rutile GeO2 in P42/mnm, Al on Ge's site next to Ga on Ge's site, charge -1, spin 1/2, about Cs symmetry, nucleus: Ge with 6 O at 1.86 to 1.93 Å, 3.32 Å from the atom with the most spin | PBEsol on HSE06 geometries | ⁷³Ge quadrupolar coupling constant -20.7 MHz | spin density integrated over the atom's Voronoi cell -0.001 electrons